Computed values

| crystal | symmetry | case | theory | average distance from each atom to its closest neighbor [Å] | height difference between the highest and lowest nuclei in the film [Å] | closest atom–atom distance [Å] |
|---|---|---|---|---|---|---|
| Al2Ti | Cmmm | (010) facet, 18.1 Å film | PBEsol | 2.709 | 16.27 | 2.663 |